First-principles data

Within HSE06 hybrid DFT, 3-fold VO beside the dopant in Si-doped HfO2 (4.8 nm) on SiO2 (3 nm) is found to have a binding energy of 0.987 eV.
Within CCSD(T) embedded in MP2 and periodic PBE-D3, the PH3···Zn adsorption complex with Zn embedded in MgO(001) is found to have a binding energy of 0.222 eV.